Calculated properties

At the r2SCAN level, NaScP2O7 (P21/c) shows an electric field gradient V_zz at Na of -0.32 ×10²¹ V/m², a Na-site field-gradient asymmetry parameter of 0.34, a magnitude of the Na quadrupole coupling constant of 0.799 MHz, a highest nuclear quadrupole resonance frequency of sodium of 0.407 MHz, an electric field gradient V_zz at Sc of -1.02 ×10²¹ V/m² and a Sc-site field-gradient asymmetry parameter of 0.38.
According to r2SCAN, TaNb4C5 (Immm) has an unscreened Drude plasma frequency ħω_p of 7.44 eV, a smallest principal Drude plasma energy ħω_p of 7.26 eV, a lowest plasmon energy ħω_pl of 18.10 eV, a plasmonic figure of merit −ε′/ε″ at 633 nm of 0.36, a percentage of solar radiation absorbed by an opaque slab of 36 % and a light transmittance τ_v of a 10 nm layer of 43 %.
At the r2SCAN level, the thallium zirconium tungsten oxide Tl2ZrW3O12 (R-3m) shows a Tl 6s orbital occupancy per atom of 1.9, a band center ε_6s − E_VBM of occupied Tl states of -2.68 eV, a Tl 6p orbital occupancy per atom of 0.4, a band center ε_6p − E_VBM of occupied Tl states of -2.26 eV, a Zr 4d orbital occupancy per atom of 1.7 and a band center ε_4d − E_VBM of occupied Zr states of -2.78 eV.
At the r2SCAN level, Ca2MgIn (Cmcm) shows a reflectivity at 450 nm of 60 %, a reflectivity at 550 nm of 66 %, a reflectivity at 633 nm of 68 % and a reflectivity at 650 nm of 68 %.
According to r2SCAN, SrMgNiGa (R3m) has a Ni 3d orbital occupancy per atom of 9.0, an occupied Ni 3d band centre relative to E_F of -1.61 eV, a Ga 4s orbital occupancy per atom of 1.6, an occupied Ga 4s band centre relative to E_F of -6.53 eV, a Ga 4p orbital occupancy per atom of 3.2 and an occupied Ga 4p band centre relative to E_F of -2.30 eV.
According to r²SCAN+rVV10, UBr3F (C2/m) has a m(U) of 1.57 μ_B and a m(F) of -0.04 μ_B.
According to r2SCAN, Sc4C2SbS (P-6m2) has a lightness in the CIE L*a*b* color space of 71, a CIELAB a* of -3, a CIE b* of 0.00 and a C* of 3.
At the r²SCAN+rVV10 level, the potassium cadmium zinc arsenide K2CdZnAs2 (Ibam) shows an a-axis hole effective mass of 0.38 m0, a hole mass parallel to the c-axis of 0.40 m0 and a b-axis hole effective mass of 30 m0.
At the r²SCAN+U level, the calcium molybdenum oxide CaMoO3 (P21/c) shows a m_e* (DOS) of 2.8 m0, a N_C (300 K) of 1.2e+20 per cm³, a CB1–CB2 separation within the CBM spin channel of 0.06 eV, an effective mass of holes of 4.1 m0, a hole density-of-states effective mass of 6.0 m0 and a hole effective density of states (Nv) at 300 K of 3.7e+20 per cm³.
At the r²SCAN+U level, RbPuGe2Cl8 (P-1) shows a nearest-neighbour Ge–Cl distance of 2.27 Å, a nearest-neighbour Pu–Cl distance of 2.68 Å and a nearest-neighbour Rb–Cl distance of 3.22 Å.
According to r²SCAN+rVV10, the cesium bismuth manganese selenide CsBiMnSe3 (Cmcm) has a hole mass parallel to the c-axis of 0.44 m0, an a-axis hole effective mass of 0.80 m0 and a b-axis hole effective mass of 2.9 m0.
According to r2SCAN, intermetallic Ag6InGa5 (C2/m) has a real part of the dielectric function at 633 nm of -27 and an imaginary part of the dielectric function at 633 nm of 18.
At the r2SCAN level, intermetallic HoTi2Ga4 (I4/mmm) shows a holmium 5d density of states at the Fermi energy per eV per holmium atom of 0.44, a titanium 3d density of states at the Fermi energy per eV per titanium atom of 1.06, a gallium 4s density of states at the Fermi energy per eV per gallium atom of 0.018 and a gallium 4p density of states at the Fermi energy per eV per gallium atom of 0.19.
At the r²SCAN+rVV10 level, TlZrH2Cl8 (C2/m) shows a nearest-neighbour H–Cl distance of 1.33 Å, a nearest-neighbour Zr–Cl distance of 2.44 Å and a nearest-neighbour Tl–Cl distance of 2.77 Å.
At the r2SCAN level, YAu2Al4Si (P4/nmm) shows a lightness in the CIE L*a*b* color space of 77, a CIELAB a* of -2, a CIE b* of 1 and a C* of 3.
According to r2SCAN, intermetallic Zr2PdPt9 (P4/mmm) has an unscreened plasma frequency of 4.06 eV, a √⟨v_F²⟩ of 3.50 ×10⁵ m/s, a product of electrical resistivity ρ and carrier mean free path λ of 12.2 ×10⁻¹⁶ Ω m², a lowest plasma frequency ω_p of 2.96 eV, a maximum Drude plasma frequency of 4.51 eV and a product of resistivity and electron mean free path along the most favourable axis of 10.1 ×10⁻¹⁶ Ω m².